First-principles data

Ba2PdH4(01-1) surface [P1] by r²SCAN+rVV10 (remark: may be polar) → E_surf 0.7 J/m^2
Si3O3N2 [Ima2], (100) surface by r2SCAN → E_surf 2.6 J/m^2
LiTh2N3(112) surface [Immm] by r2SCAN → E_surf 1.0 J/m^2
Pd8Au7In3 [Cmmm], (221) surface by r²SCAN+rVV10 → E_surf 1.6 J/m^2
Ca10As2S7(31-5) surface [C2/m] by r2SCAN → E_surf 0.6 J/m^2
Zn2Sn2AsP3 [C2], (40-1) surface by r2SCAN → E_surf 0.8 J/m^2
CaBi4Si3O13(0001) surface [P63] by r2SCAN (remark: may be polar) → E_surf 0.9 J/m^2
Ti2MoBe(103) surface [P4/mmm] by r2SCAN → E_surf 2.3 J/m^2
PrGaO3(100) surface [Pnma] by r2SCAN → E_surf 1.5 J/m^2
RbHf2N3 [I4/mmm], (103) surface by r2SCAN → E_surf 1.4 J/m^2
Pd2IrTe3(103) surface [Pnma] by r2SCAN → E_surf 0.4 J/m^2
Ca2VWO6 [P21/c], (110) surface by r²SCAN+U → E_surf 1.5 J/m^2
Sr5O2(AsO3)(AsO4) [P1], (001) slab by r2SCAN → E_surf 0.7 J/m^2
TlSbO3(311) surface [Fd-3m] by r²SCAN+rVV10 → E_surf 1.1 J/m^2
LiGdGeSiN4 [I-4], (100) surface by r2SCAN → E_surf 2.0 J/m^2
Hf6MnOs5 [Immm], (001) surface, no spin by r2SCAN → E_surf 2.9 J/m^2
MgZn3S4(210) surface [P-43m] by r²SCAN+rVV10 → E_surf 0.9 J/m^2
MgGaAlO4 [Imma], (001) surface by r2SCAN (remark: may be polar) → E_surf 2.3 J/m^2
chalcopyrite GaAlAs2(101) surface by r2SCAN → E_surf 1.1 J/m^2
HfTa2C3(001) surface [P4/nmm] by r2SCAN → E_surf 1.7 J/m^2
Bi3B4Br5(10-14) surface [R3] by r²SCAN+rVV10 (remark: perhaps lowered by a distortion) → E_surf 0.3 J/m^2
Ga2BAs3(100) surface [P42/mnm] by r2SCAN → E_surf 0.5 J/m^2
LaNi6Ge4 [P-6m2], (20-21) surface, no spin by r2SCAN → E_surf 1.3 J/m^2
Lu2PtSi3(20-21) surface [P6/mmm] by r2SCAN → E_surf 1.3 J/m^2
Ta36AuSi17C18(10-10) surface [P-6m2] by r2SCAN → E_surf 2.0 J/m^2
InCl(310) surface [Pm-3m] by r²SCAN+rVV10 (remark: perhaps lowered by a distortion) → E_surf 0.2 J/m^2
Ba2FeTaO6(101) surface [P4/mmm] by r²SCAN+U → E_surf 1.1 J/m^2
Mn3(AsO4)2 [P4332], (210) surface by r²SCAN+U → E_surf 0.8 J/m^2
TlReO4(101) surface [Pbcn] by r²SCAN+rVV10 → E_surf 0.2 J/m^2
NiPt3Al4(10-11) surface [R3], non-spin-polarized by r2SCAN → E_surf 1.6 J/m^2
CrSi2-type WAl2(21-31) surface by r2SCAN → E_surf 1.9 J/m^2
Sc7Pd39BeSn8Si(110) surface [Imm2] by PBEsol → E_surf 1.5 J/m^2